First-principles data

We ran optB88-vdW on ordered W0.5Mo0.5S2 (Pmma, #51) and found that its hole mass (harmonic mean over directions) is 0.685 m_e.
We ran r2SCAN on Li4AgCuAs2 (R3m, #160) and found that its hole mass (harmonic mean over directions) is 0.131 m_e.
We ran r2SCAN on Ba3B2As4 (P212121, #19) (at a pressure of 6 GPa) and found that its hole mass (harmonic mean over directions) is 1.590 m_e.
We ran SCAN on BaTiO3 (I4/m) and found that its hole mass (harmonic mean over directions) is 2.237 m_e.
We ran PBEsol on ordered Sc0.5Al0.5N (R-3m, #166) (-1% equibiaxial strain in (10-10)) and found that its hole mass (harmonic mean over directions) is 0.483 m_e, its energy relative to the unstrained cell is 3.385 meV/atom and its mean in-plane stress, positive in tension is -5.419 GPa.
We ran PBE on anatase-type tin(IV) oxide (remark: doubtful) and found that its hole mass (harmonic mean over directions) is 3.946 m_e.
When GaAl2N3 (C222, #21) (+2% equibiaxial strain in (100)) is calculated with LDA, the hole mass (harmonic mean over directions) is 0.581 m_e.
When titanium orthosilicate (TiSiO4) (Fmmm, #69) is calculated with PBE, the hole mass (harmonic mean over directions) is 1.536 m_e.
When ScGaO3 (C2/m, #12) (using the InGaO3 cell parameters) is calculated with PBEsol (remark: doubtful), the hole mass (harmonic mean over directions) is 1.428 m_e.
When In2Al2PSbAs2 (C2, #5) is calculated with PBE, the hole mass (harmonic mean over directions) is 0.107 m_e.
We ran PBEsol on Sc3Al2InN6 (P31m, #157) (using the Ga3Al2InN6 cell parameters) and found that its hole mass (harmonic mean over directions) is 1.880 m_e.
When CdZnTe2 (R3m) (+1% biaxial strain in the (0001) plane) is calculated with PBE+rVV10L, the hole mass (harmonic mean over directions) is 0.155 m_e.
When In2Ga2SSe3 (P3m1, #156) is calculated with PBEsol+D3(BJ), the hole mass (harmonic mean over directions) is 0.151 m_e.
We ran LDA on cubic SrTiO3 (Pm-3m) (at 5 GPa) (remark: doubtful) and found that its hole mass (harmonic mean over directions) is 1.081 m_e.
When alpha-SnCN2H5I3 (Amm2, #38) (+3% [010] uniaxial strain, lateral dimensions fixed) is calculated with PBEsol+D3(BJ), the hole mass (harmonic mean over directions) is 0.104 m_e.
When ordered Ge0.25Si0.75 (Pmm2, #25) (at a pressure of 1 GPa) is calculated with GFN1-xTB (tight binding) (remark: doubtful: the gap is so narrow that the bands may be inverted), the hole mass (harmonic mean over directions) is 0.236 m_e.